We ran r2SCAN+rVV10 on TiTe4 [P4/mcc, #124] and found that its B0 is 34 GPa.
We ran r2SCAN on Nb8Pr7CaO32 [C2, #5] and found that its formation energy from the elements is -3.31 eV per atom.
We ran r2SCAN+rVV10 on the point defect V_{As}^0 in BiK3As6Se12 [P-3, #147] and found that its total magnetic moment change ΔM upon vacancy formation is 1 μ_B.
When Zn2PdBa3(1 0 2) [Pnma, #62] is calculated with r2SCAN, the surface energy per unit area is 0.41 J/m^2.
We ran r2SCAN on Ta6C5(1 1 -2) [C2/m, #12] and found that its Ead of H using r²SCAN is -0.425 eV.
When La(CN2)F [Cmcm] is calculated with r2SCAN, the formation energy from the elements is -1.90 eV per atom.
We ran r2SCAN on Re2WTi [Fm-3m, #225] and found that its volume is 15.1 Å3/atom.
We ran r2SCAN on AlRh4Si3 [R3, #146] and found that its net spin moment is 0.00 μB/atom.